Simulation summary

- Si4AsN3O2 (space group P1): PBEsol (remark: doubtful: the cell and its end members may not have kept one structure) enthalpy of mixing ΔH_mix from the Cmc21 end members Si2N2O and Si2As2O 170.6 meV atom⁻¹